Computed values

Calculations on rhombohedral Ge$_{3}$Si$_{6}$C (R3m, rhombohedral) ((0001) in-plane biaxial strain of +2%) with DFT (LDA) yield a density of states within about 0.2 eV of the Fermi level of 0.058 states/eV per atom.
Calculations on rhombohedral LaCdPSe (R$\bar{3}$m, rhombohedral) (at the lattice parameters of LaCdPS) with SevenNet-0 (machine-learned potential) yield a bulk modulus of 73 GPa.
Calculations on orthorhombic Co$_{2}$Pt intermetallic (Cmcm, orthorhombic) (-2.4% [100] uniaxial strain) with DFT-PBEsol yield a longest distance from Co to its first shell of neighbours of 2.666 Å and a mean transverse strain of 0.882 %.
Calculations on tetragonal Mg$_{2}$Ni intermetallic (I4/mcm, tetragonal) with DFT-r2SCAN (remark: doubtful) yield a density of states within about 0.2 eV of the Fermi level of 0.331 states/eV per atom.
Calculations on In3Ga2AlP6 (Pm) (at 1.5 GPa) with DFT-r2SCAN yield an electron effective mass of 0.18 electron masses.
With r²SCAN+SOC, we obtain for cubic LaMg$_{5}$ intermetallic (F$\bar{4}$3m, cubic) a volume of 26.1 Å³ per atom.
Calculations on SrAg2Te2 (C2/c) with DFT-PBEsol (remark: without LO-TO splitting) yield a highest zone-center phonon of 182 cm⁻¹.
With rVV10, we obtain for trigonal ordered PtS$_{0.25}$Se$_{1.5}$Te$_{0.25}$ (P3m1, trigonal) a density of states within about 0.4 eV of the Fermi level of 0.323 states/eV per atom, a shear modulus (Hill average) of 30.19 GPa, a Young's modulus (Hill average) of 76.29 GPa, an elastic constant C11 of 155.5 GPa, an elastic constant C12 of 52.86 GPa and an elastic constant C13 of 35.32 GPa.